DFT results

When the isolated neutral Zn–I diatomic system (lowest potential curve found, separated-atom asymptote set to zero) is calculated with scalar-relativistic Hartree-Fock (remark: not checked against measurements), the interatomic potential energy U(r) at r = 1.3 Å is 46.26 eV, the interatomic potential energy U(r) at r = 1.4 Å is 30.60 eV, the interatomic potential energy U(r) at r = 1.5 Å is 20.18 eV, the interatomic potential energy U(r) at r = 1.6 Å is 13.12 eV, the interatomic potential energy U(r) at r = 1.8 Å is 4.962 eV and the interatomic potential energy U(r) at r = 2 Å is 1.156 eV.
When the gas-phase dissociative ionization e⁻ + AlOCl → AlO + Cl⁺ + 2 e⁻ is calculated with PBE0-D3(BJ)//ωB97X-D3(BJ) (remark: not checked against measurements), the thermochemical threshold at 0 K is 17.24 eV.
When the vapor-phase conversion of Al(C2H5)3 and AlH3 into AlH(C2H5)2 and AlH2(C2H5) by exchange of ligands is calculated with ωB97X-D3(BJ), the length of the reacting Al–C bond in the first reactant is 1.96 Å, the Mayer bond order of the reacting Al-C bond in the first reactant is 1.03, the Hirshfeld partial charge on the Al atom of the first reactant is 0.57 e, the length of the aluminum–hydrogen bond that reacts in the second reactant is 1.59 Å, the Al-H Mayer BO (reacting bond, reactant 2) is 0.95 and the charge on the aluminum centre in the second reactant by Hirshfeld partitioning is 0.49 e.
We ran scalar-relativistic r2SCAN on the isolated neutral Al–Ru diatomic system (lowest state found, φ defined by V(r) = (Z_1Z_2e²/4πε_0r)φ(r)) (remark: not checked against measurements) and found that its interatomic screening function at 1.1 Å separation is 0.00789, its interatomic screening function at 1.2 Å separation is 0.00536, its interatomic screening function at 1.3 Å separation is 0.00360, its interatomic screening function at 1.4 Å separation is 0.00229, its interatomic screening function at 1.5 Å separation is 0.00136 and its interatomic screening function at 1.6 Å separation is 0.000690.
We ran binary-encounter-Bethe (BEB) theory on Hartree-Fock orbitals with an ωB97M-V threshold on gaseous Mo(O2CH) (name: (formato)molybdenum) (remark: not checked against measurements; Hartree-Fock's electronic state may differ from DFT's) and found that its maximum total EI cross section is 9.75 Å² and its electron energy E_max at peak ionization cross section is 82 eV.
We ran LAK on r2SCAN geometries on an O atom (bonded to 2 In and 2 Ga; 2.44 Å from the defect) at interstitial H (charge +1; as a hydroxyl; nearest metals Ga at 2.3 Å, Ga at 2.4 Å, Ga at 2.6 Å, Zn at 2.7 Å and In at 2.7 Å) in amorphous phase of In-Ga-Zn-O with 2:2:1 cation stoichiometry (remark: such values missed their lab check; a learned potential made the glass) and found that its oxygen-17 quadrupolar coupling C_Q is -2.62 MHz.
We ran PBEsol on the band of the skeletal bend at N bonded to two C and Hf (mixed with the skeletal bend at Hf bonded to Ge and three N; the 2nd highest in wavenumber of 3 such; one mode per cell) at the reacting site after the step Ge-H* + Hf(NEtMe)4 → Ge-Hf(NEtMe)3* + HNEtMe on H-terminated Ge(100)-(2×1) (one H per dimer atom) (lateral cell size 1.3 nm²) (remark: not checked against measurements; the product may have lower forms; rough, from few k-points) and found that its IIR per cell (in-plane, x + y) is 2.4 km/mol.
When Ni2Si in Pnma (0.2 at.% excess Si) is calculated with RPBE + dilute-defect thermodynamics (remark: the same calculation in r2SCAN missed its lab check on diffusion in compounds; a lower path may exist), the Q_eff (E_f + Em) for diffusion via Si vacancies, ∥ a, 300 °C is 4.35 eV, the Q_eff ∥ a (300 °C, Ni antisite-vacancy pair, formation + migration) is 7.60 eV and the effective Ea of diffusion by the divacancy mechanism at 300 °C, a direction, sum of formation and migration energies is 3.26 eV.
We ran r2SCAN + a Boltzmann size-effect model on B2 PdAl ((111) single crystal, in-plane transport perpendicular to [10-1], fully diffuse surface scattering (p = 0)) (remark: not checked against measurements; its bulk resistivity comes from a calculation that missed its lab check) and found that its ρ_film (5 nm, 295 K) is 15.9 μΩ·cm, its ρ_film (10 nm, 295 K) is 11.7 μΩ·cm and its ρ_film (20 nm, 295 K) is 9.47 μΩ·cm.
We ran transition-state theory on ωB97M-V//r2SCAN+rVV10 on the reaction O-H* + HfCp2Cl2 → O-Hf(C5H5)2Cl* + HCl (HfCp2Cl2 = dichlorobis(cyclopentadienyl)hafnium) on amorphous TiO2 with 4.1 OH per nm² (1.46 nm² cell, gas at 10 Pa) (remark: r2SCAN+rVV10 missed its lab check on sticking probabilities; a lower path may exist; one patch of a glass that a learned potential made; the saddle covers only part of the step) and found that its Arrhenius activation energy for reaction from the adsorbed state (250 °C) is 0.70 eV, its log10(k/s⁻¹) from the adsorbed state at 250 °C is 6.0, its log10 of the reverse rate constant in s⁻¹ at 250 °C is 8.5 and its lg of the reactive collision probability at the surface at 250 °C is -0.1.
We ran HSE06 on Li_i migration in C in Fd-3m, #227 (path: the lowest for long-range travel, charge +1) and found that its barrier height for migration is 1.97 eV.
When the reaction [C2H2N3]* + HfCp(NMe2)3 → NMe2* + [C2H2N3]Hf(C5H5)(NMe2)2 (HfCp(NMe2)3 = (cyclopentadienyl)tris(dimethylamido)hafnium) at a full inhibitor layer of 1,2,4-triazole (bound by triazole + NH2* → C2H2N3* + NH3; 3.4 per nm²) on amorphous Si3N4 film surface with NH2 and NH site densities of 4.3 and 4.3 nm⁻², respectively (A = 1.16 nm², P = 10 Pa) is calculated with transition-state theory on optB88-vdW//r2SCAN+rVV10 (remark: not checked against measurements; from a constrained structure, not a true saddle; its edge-sharing tetrahedra may be unusually reactive; one patch of a glass that a learned potential made; the separated products may be too high; the slab has a lower form; with estimated vibrations), the lg(r_net / s⁻¹) per site, competing pathways excluded, T = 150 °C is -6.5, the lg(r_net / s⁻¹) per site, competing pathways excluded, T = 250 °C is -6.0 and the lg(r_net / s⁻¹) per site, competing pathways excluded, T = 350 °C is -5.6.